DFT results

Compound & Space group & Case & Functional & Magnetic moment [μB/atom] \\
\hline
CoMnRu3 & I4mm, no. 107 & lattice parameters set to MnFe3Co values & r2SCAN meta-GGA & 1.1 \\